Calculated properties

Formula; Space group; System; Method; Remark; Result; measured
Bi4O7; P-1; -; DFT (r2SCAN); doubtful; hole mass (harmonic mean over directions) 1.969 m_e; -
gallium phosphide; -; Se_Ga center, 3.7% Se; DFT (r2SCAN); -; "calculated widest gap near the Fermi level 0.522 eV; calculated gap between filled and empty levels 0.000 eV"; undoped GaP (zinc blende, F-43m): band gap = 2.26 eV (indirect)
SnTiS4; P-3m1, #164; Ti_Sn^{0} center, 36-atom cell; mTASK; -; "calculated widest gap near the Fermi level 0.793 eV; calculated gap between filled and empty levels 0.793 eV"; -
indium disilicate; Fd-3m, #227; Co_In center, 1 in 8; r²SCAN+rVV10; -; substitution energy 2.33 eV; -
RbSb; P2_12_12_1, #19; (001)-oriented surface, 12.7 Å film; DFT (r2SCAN); -; calculated band gap 1.07 eV; bulk RbSb (P212121): band gap = 0.88 eV
InNiLa3SbS6; P1, #1; close pair; DFT (PBEsol); "not the ground state; doubtful: the moment doesn't fit the electron count, so bands are partly filled on this k-mesh"; "net spin moment of the cell 3.185 μB; largest spin moment on one atom 1.027 μB"; -
GaAlCu6Zr4; Fmm2, #42; -; PET-OMat-S (machine-learned potential); -; "highest zone-centre vibration of the computed cell 335.2 cm⁻¹; energy of mixing from Zr2Cu3Ga and Zr2Cu3Al in the Fmmm structure 0.199 meV/atom"; -
SnSiGe2C4; I2_12_12_1, #24; -; GFN1-xTB (tight binding); -; volume 12.2 Å³ per atom; -
Al3Ga2RuSc3; P-62m, #189; (10-10)-oriented surface, 22.9 Å film; hybrid DFT (HSE06); doubtful: it includes the strain energy of another functional's geometry; surface energy 1.67 J/m²; -
Mg2Rh5CoB2; P4/mbm; Zn substituting for Mg, 1 in 8; DFT (PBEsol); -; "density of states within about 0.4 eV of the Fermi level 0.569 states/eV per atom; spin polarisation near the Fermi level -34.81 %; net spin moment of the cell 10.92 μB; largest spin moment on one atom 2.033 μB"; -
NbTa6; C2/m, #12; (100)-oriented surface, 5.1 Å film; DFT (r2SCAN); -; calculated band gap 0.00 eV; -
RhPt3; Pm-3m; (111) surface, 9.0 Å film; WC; -; calculated band gap 0.00 eV; -
NiIrCaP2; I-4m2, #119; C_P center, 1 in 10; DFT (LDA); doubtful: it includes the strain energy of another functional's geometry; substitution energy 2.55 eV; -
Sr2Mn4SiGe3; Amm2; -; SevenNet-l3i5 (machine-learned potential); doubtful: it relaxed to a cell whose proportions differ from the given one's by over 8%; "transverse speed of sound in a polycrystal 2.500 km/s; elastic Debye temperature 309.6 K"; -
AlCoMn2; F-43m, #216; Ag_Mn center (next to 4 Co and 4 Mn), 1 in 16; PET-OMat-S+D3(BJ) (machine-learned potential); -; substitution energy 2.38 eV; -
α-bismuth; -; Co_Bi center, 1 in 32; DFT (PBEsol); doubtful: it relaxed to a cell whose proportions differ from the given one's by over 8%; substitution energy 1.73 eV; -
K4RbCsO2Cl2; P4/m, #83; -; MACE-MPA-0+D3(BJ) (machine-learned potential); -; "shear modulus (Hill average) 12.39 GPa; Young's modulus (Hill average) 31.82 GPa; highest zone-centre vibration of the computed cell 289.6 cm⁻¹; Poisson's ratio (Hill average) 0.284; longitudinal speed of sound in a polycrystal 3.849 km/s; transverse speed of sound in a polycrystal 2.115 km/s"; -
PdCs2H2; I4/mmm, #139; Sr_Cs center, 1 in 10; hybrid DFT (HSE06); -; "calculated widest gap near the Fermi level 1.813 eV; calculated gap between filled and empty levels 0.000 eV"; -
Cu2SiSe3; Imm2; -; PET-MAD-S 1.6 (machine-learned potential); -; "shear modulus (Hill average) 28.95 GPa; Young's modulus (Hill average) 76.30 GPa; Poisson's ratio (Hill average) 0.318; longitudinal speed of sound in a polycrystal 4.548 km/s; transverse speed of sound in a polycrystal 2.351 km/s; elastic Debye temperature 285.3 K"; -
Sn4S6SeTe; Cm; -; hybrid DFT (HSE06); -; "lattice constant a 12.88 Å; lattice constant b 7.670 Å; lattice constant c 7.449 Å"; -
Al4Ga4AsSb7; P1, #1; V_Al^{0} center (site 3 of 4), 32-atom cell; DFT (r2SCAN); -; "calculated widest gap near the Fermi level 0.413 eV; calculated gap between filled and empty levels 0.000 eV"; -
Ni2UAs2; P4/nmm, #129; -; DFT (PBEsol); -; "density of states within about 0.2 eV of the Fermi level 1.644 states/eV per atom; spin polarisation near the Fermi level 71.48 %; largest spin moment on one atom 1.919 μB"; -
ZnHg2Se3; P3m1, #156; I_Se center (next to 4 Hg), 1 in 12; hybrid DFT (HSE06); -; "calculated widest gap near the Fermi level 0.303 eV; calculated gap between filled and empty levels 0.000 eV"; -
Co2IrHf2; P4/mbm, #127; (100)-oriented surface, 9.9 Å film; PBEsol+SOC; doubtful: the run may have ended in a false, metastable or unconverged electronic or spin state; work function 3.71 eV; -
purple plague (AuAl2); Fm-3m, #225; Zr_Al center, 1 in 32; DFT (r2SCAN); -; "lattice constant a 6.034 Å; mean distance from the doped site to its 4 nearest neighbours 2.700 Å; change in volume per atom 1.202 %"; -
HgGeSb2; I-42d, #122; B_Ge center, 25% B; hybrid DFT (HSE06); -; calculated gap between filled and empty levels 0.000 eV; -
Sr5InGa5; P-6m2; -; hybrid DFT (HSE06); -; density of states within about 0.4 eV of the Fermi level 0.460 states/eV per atom; -
AgPd6Mn2; C2/m, #12; -; DFT (r2SCAN); not the ground state; "lattice constant a 8.620 Å; lattice constant b 4.005 Å; lattice constant c 8.260 Å; density 10.39 g/cm³; mean distance to the nearest neighbour 2.727 Å; β of the conventional cell 106.3 °"; -
WTiP2; P-3m1, #164; Ti_i^{0} center, 36-atom cell; AM05; -; density of states within about 0.4 eV of the Fermi level 0.477 states/eV per atom; -
Y3Sc4N7; R-3m; neutral Sc-on-Y antisite (site 2 of 2), 42-atom cell; DFT (r2SCAN); -; "calculated widest gap near the Fermi level 0.371 eV; calculated gap between filled and empty levels 0.371 eV"; -
Ga3PdPt2Mg3; P-62m, #189; -; HSEsol; -; density of states within about 0.2 eV of the Fermi level 0.316 states/eV per atom; -
AlIrTh; P31m, #157; Ru_Ir center (next to 3 Al and 6 Th), 1 in 9; r²SCAN+rVV10; -; substitution energy 0.99 eV; -